Calculated properties

## tetragonal Ba2MnFeO6 (P4/mmm)
SevenNet-0 (machine-learned potential) results
elastic tensor component C44: 75.88 GPa
Hill-averaged Poisson ratio: 0.303
polycrystalline P-wave velocity: 5.732 km s⁻¹
polycrystalline transverse sound velocity: 3.045 km s⁻¹
Debye temperature from elastic wave velocities: 430.1 K

## tetragonal ordered CoGe0.5Si0.5 (P4/mmm), at 8 gigapascals
LDA (VWN) results
average DOS within approximately ±0.2 eV of the Fermi level: 0.759 states/eV per atom
average band velocity magnitude at EF: 2.777 10⁵ m/s
DOS spin polarization near EF: 2.05 %
largest local spin magnetic moment μ_spin: 0.275 μ_B

## trigonal GaAlNP (P3m1)
PBEsol0 results
remark: doubtful: the run may have ended in a false, metastable or unconverged electronic or spin state
calculated minimum vertical band gap: 0.796 eV

## double perovskite K2LiScF6, at 6 gigapascals
DFT-LDA results
average volume per atom: 11.5 Å³/atom

## GeCO4 (Cc)
GGA-PBEsol results
average volume per atom: 11.1 Å³/atom

## trigonal Zn2NCl (P3m1), +3% (0001) biaxial strain
DFT-LDA results
remark: without LO-TO splitting
top zone-centre optical mode: 623 cm^-1

## alpha-SnO (P4/nmm), +2% (001) biaxial strain, out-of-plane dimension fixed
rVV10 results
remark: without LO-TO splitting
top zone-centre optical mode: 394 cm^-1

## orthorhombic Pt2GaSb (Pmn21), -1.2% (001) biaxial strain
GGA-PBEsol results
d_max from Sb to its first coordination shell: 2.786 Å
perpendicular strain ε⊥ along the (001) normal: 1.580 %

## orthorhombic YAlO3 (Imma)
mBJ results
average electron effective mass: 0.89 m_e

## Lu2ScInN4 (I-4m2)
GGA-PBE results
calculated band-gap energy: 0.65 eV

## monoclinic As2SeTe2 (C2/m)
PBE+D3(BJ) results
E_f: 0.00 eV atom⁻¹

## VMoSeTe3, two-dimensional (2D) nanosheet
GGA-PBE results
average DOS within approximately ±0.2 eV of the Fermi level: 0.628 states/eV per atom
DOS spin polarization near EF: -16.17 %
largest local spin magnetic moment μ_spin: 0.492 μ_B

## tetragonal InNbO4 (P-4m2)
DFT-LDA results
remark: doubtful
average electron effective mass: 0.68 m_e

## HfGeSi2O8 (P2), on the lattice of HfSnSi2O8
LAK results
orientationally averaged effective hole mass (harmonic average): 2.559 m_e

## rhombohedral CuSbOS (R3m), at 2 gigapascals
GGA-PBE results
average volume per atom: 17.2 Å³/atom

## monoclinic Cu3In2AlO6 (C2/m)
GGA-PBEsol results
average volume per atom: 12.4 Å³/atom